First-principles data

compound; space group; case; method; remark; result
polar orthorhombic (Pca21) ZrO2 with Y on 3.12% of the cation sites and V on 3.12% of the cation sites; -; stress-free, one quasi-random Zr30YVO64 cell, uniform polarization reversal through the tetragonal structure; r²SCAN+rVV10; not checked against measurements; "polarization switching barrier 22.6 meV per formula unit; energy difference between the reversed and initial states at fixed dopant positions -4.6 meV per formula unit; switched charge density along c divided by two (Ps) 48.2 μC/cm²"
4H-SiC; P63mc; C on Si's site next to a vacancy of Si, 4H polytype, charge -2, Cs symmetry, local vibrational mode: the highest of 4 found about its light atoms, mostly of atoms other than the defect's C, in a phonon gap; PBEsol at r²SCAN's lattice; "its lab check passed, but had no case like this; the ground state's spin is unsure; further local modes may be missing"; vibrational frequency in the harmonic approximation 711 1/cm
dissociation of adsorbed MoF₅ into adsorbed MoF₄ and F on Mo/Si-terminated tetragonal MoSi₂(110); -; -; harmonic transition-state theory on optB88-vdW//rev-vdW-DF2; "the same calculation in rev-vdW-DF2 missed its lab check on barriers; it probably has a faster way to split"; "log₁₀ of the forward rate constant kf (s⁻¹) at 200 °C 9.0; log₁₀ of the forward rate constant kf (s⁻¹) at 300 °C 9.8; log₁₀ of the forward rate constant kf (s⁻¹) at 400 °C 10.3; 300 °C reverse rate constant per site at unit coverages, log10(k/s⁻¹) 3.5; log10 of the reactive uptake coefficient per gas-surface collision at T = 300 °C 0.0"
N on O's site near the interface of amorphous HfO2 on amorphous InGaZn4O7; -; 0.5 Å into the amorphous InGaZn4O7 from interface 1; HSE06; "one site in one model; a metastable level; the defect moves or rebonds away from this site; this method missed its lab check"; (+4/+3) charge transition level above the a-InGaZn₄O₇ VBM 1.25 eV
clean (0001) surface of ruthenium; -; "C atom (bonded to H, 2 C and Ru; one of 5 alike) of intact adsorbed RuCp2, adsorbed at an areal density of 0.99/nm²"; r²SCAN on r²SCAN+rVV10 geometries; "partly dissociated, with a bond stretched by over 18%; a charge-transfer final state, so the main line may lie higher"; "net Bader charge of the core-ionized carbon atom, core-hole charge included -1.25 e; Bader electrons gained by the adsorbate upon core-hole creation (overestimates the charge transfer) 0.88"
diffusion of the O vacancy along the Σ3 (112)[1-10] symmetric tilt grain boundary in rock-salt MgO; -; with charge +2; r²SCAN; "this method missed its lab check; no finite-size charge correction"; "migration energy barrier in the [1-10] direction 1.49 eV; migration energy barrier in the [11-1] direction 1.51 eV; lowest activation energy for migration along the boundary minus that in the bulk -0.74 eV"
theta-Al₂O₃; C2/m; complex of a H interstitial and a H interstitial, charge state -1, total spin 1/2, approximate point group C1; HSE06; this charge is never the stable one; "sum of Al atomic spin populations 0.07 electrons; sum of H atomic spin populations 0.52 electrons; sum of O atomic spin populations 0.41 electrons"
c-In₂O₃; -; Zn substitutional on In, In site type: 6 × O at mean 2.19 Å, spin polarization 2 μB at q = +1 and 1 μB at q = 0; r²SCAN; "the same atoms are lower as another defect; the host also self-traps holes; such barriers missed their lab check, and real ones can be far lower"; classical thermal barrier for hole capture from the 1D configuration-coordinate model, starting charge state 0 0.08 eV
CoSi; P213; S trapped at a vacancy of Si, S next to 7 Co and 6 Si; RPBE on rescaled r²SCAN geometries; "not checked against measurements; the small cell strains the interstitial, raising its energy"; "ZPE-uncorrected E_bind(S_i–vacancy) with attraction taken as positive 6.57 eV; zero-point-corrected vacancy binding energy E_bind of interstitial S (ZPE from r2SCAN, positive when binding is favorable) 6.60 eV"
tetragonal (P42/nmc) ZrO2 with Ca on 3.12% of the cation sites and W on 3.12% of the cation sites; -; stress-free, one quasi-random Zr30CaWO64 cell; LDA; not checked against measurements; ε∞ (mean) 5.59
β-Si₃N₄; P6₃/m; complex of a Ge substitutional on Si and a C substitutional on Si, charge -1, spin 1/2, about C1 symmetry, nucleus: Si with 4 N at 1.72 to 1.75 Å, 2.75 Å from the atom with the most spin; r²SCAN on HSE06 geometries; the isotropic part lacks core polarization; "isotropic part of the ²⁹Si hyperfine tensor -44.4 MHz; anisotropic HF interaction constant b for ²⁹Si (defined by A∥ = a + 2b) -2.14 MHz"
aqueous [WOF₅(OH)]²⁻ + e⁻ → [WOF₅(OH)]³⁻; -; -; LC-ωPBE-D3(BJ)/SMD//B3LYP-D4 with no outer waters and a literature proton hydration energy; "the same calculation in ωB97M-V/SMD missed its lab check; the method's mean absolute error on like measurements is 0.44 V"; standard reduction potential E° versus the standard hydrogen electrode -1.91 V